{"formula": "Ba₆Zn₂N", "sg": "P2₁/c", "xc": "r2SCAN", "formation energy per atom [eV/atom]": -0.27}
{"formula": "Sc₅Co₂Ga", "sg": "I4/mcm", "xc": "r2SCAN", "formation energy per atom [eV/atom]": -0.28}